Simulation summary

crystal & symmetry & theory & remark & result & experiment \\
\hline
Ge1 Mo2 Si5 W1 & Cm, No. 8 & PBEsol & - & D_calc 7.991 g/cm^3; mean distance to the closest neighbouring atom 2.598 Å; lattice parameter along the a axis 8.515 Å; lattice parameter b 3.215 Å; unit cell dimension c 9.652 Å; ∠(a, c) of the conventional cell 112.2 deg & - \\
In4SbAs3 & P-43m & PBE & - & D_calc 5.341 g/cm^3; mean distance to the closest neighbouring atom 2.716 Å; lattice parameter along the a axis 6.304 Å; average distance from Sb to its 4 nearest neighbors 2.817 Å; average distance from As to its 4 nearest neighbors 2.702 Å & - \\
ordered PbSe0.75S0.25 & Pm-3m, No. 221 & PBE & - & D_calc 7.784 g/cm^3; mean distance to the closest neighbouring atom 3.082 Å; lattice parameter along the a axis 6.164 Å; average distance from S to its 6 nearest neighbors 3.082 Å; average distance from Se to its 6 nearest neighbors 3.082 Å & - \\
Ba2SrHg3 & P-3m1 & PBEsol & doubtful & D_calc 8.116 g/cm^3 & - \\
Al1 O3 Sc1 & C2/m, No. 12 & PBEsol & - & D_calc 3.551 g/cm^3; mean distance to the closest neighbouring atom 1.829 Å; lattice parameter along the a axis 12.60 Å; lattice parameter b 3.116 Å; unit cell dimension c 5.840 Å; ∠(a, c) of the conventional cell 101.8 deg & Al1 O3 Sc1 (perovskite, Pnma): density = 4.28 g/cm³ \\
Mo2 Nb1 Se8 W1 & Pmm2, No. 25 & r²SCAN+D3(BJ) & - & D_calc 7.324 g/cm^3; mean distance to the closest neighbouring atom 2.535 Å; lattice parameter along the a axis 3.342 Å; lattice parameter b 12.89 Å; unit cell dimension c 5.792 Å; average distance from W to its 6 nearest neighbors 2.533 Å & - \\
W2Ta2S3Te5 & P3m1 & rVV10 & - & D_calc 8.422 g/cm^3; mean distance to the closest neighbouring atom 2.670 Å; lattice parameter along the a axis 3.500 Å; unit cell dimension c 27.20 Å; average distance from Te to its 3 nearest neighbors 2.790 Å & - \\
C6 Mo1 Nb1 W4 & Cm, No. 8 & r2SCAN & - & D_calc 12.98 g/cm^3; mean distance to the closest neighbouring atom 2.187 Å; lattice parameter along the a axis 7.625 Å; lattice parameter b 2.932 Å; unit cell dimension c 11.68 Å; ∠(a, c) of the conventional cell 102.6 deg & - \\
Cd1 Mn1 O7 V2 & C2, No. 5 & PBE & - & D_calc 4.224 g/cm^3; mean distance to the closest neighbouring atom 1.801 Å; lattice parameter along the a axis 7.013 Å; unit cell dimension c 4.997 Å; ∠(a, c) of the conventional cell 104.2 deg; average distance from Mn to its 6 nearest neighbors 2.141 Å & - \\
AlGa3P4 & P-43m & PBE & - & D_calc 3.579 g/cm^3; mean distance to the closest neighbouring atom 2.382 Å; lattice parameter along the a axis 5.507 Å; average distance from Al to its 4 nearest neighbors 2.380 Å; average distance from Ga to its 4 nearest neighbors 2.386 Å & - \\
Ag1 Cu3 In4 S8 & C2, No. 5 & PBEsol & - & D_calc 4.891 g/cm^3; mean distance to the closest neighbouring atom 2.329 Å; lattice parameter along the a axis 7.826 Å; lattice parameter b 11.17 Å; unit cell dimension c 7.881 Å; ∠(a, c) of the conventional cell 90.17 deg & - \\
SnO2 (tin dioxide) & P3221, No. 154 & PBEsol & - & D_calc 5.071 g/cm^3; mean distance to the closest neighbouring atom 1.957 Å; lattice parameter along the a axis 5.227 Å; unit cell dimension c 6.256 Å; average distance from Sn to its 4 nearest neighbors 1.963 Å & SnO2 (tetragonal, P42/mnm): density = 6950 kg/m³, or 6.95 g/cm³ (293 K) \\